According to GGA-PBEsol, La3TiAl2O9 (No. 65) has a ΔHf of -3.38 eV atom⁻¹.
According to GGA-PBEsol, PbSi2Ge3 (No. 119) (remark: doubtful: it includes the strain energy of another functional's geometry) has a ΔHf of 0.18 eV atom⁻¹.